* Au3Cu2 (C2/m), (001) surface, 4.5 Å film: r2SCAN meta-GGA (remark: doubtful: the k-mesh, or the interpolation on it, may be too coarse) average DOS within approximately ±0.2 eV of the Fermi level 0.256 states/eV per atom
* romarchite (SnO), Cd-for-Sn substitution, on 1 of 16 sublattice sites: rVV10 average DOS within approximately ±0.4 eV of the Fermi level 0.050 states/eV per atom